Simulation summary

TaCrN2 (No. 164), fixed TaMoN2 cell; PBE; magnetization M: 0.35 μ_B/atom
BiTaSe4 (No. 141); PBE; mean atomic volume: 61.6 Å³/atom